Formula, System, Method, Remark, ¹¹⁵In NMR quadrupolar coupling parameter C_Q [MHz]
low-density amorphous InGaZnO₄ (5.24 g/cm³), "In atom (bonded to 6 O at 2.06 to 2.24 Å), melt-quench model no. 6, without defects", LAK on r²SCAN geometries, "such values missed their lab check, which had only other elements; a learned potential made the glass", -74